DFT results

1. triclinic CaCo$_{2}$(PO$_{4}$)$_{2}$ (space group P$\bar{1}$, #2): r²SCAN+U θ$_{CW}$ 1.1 K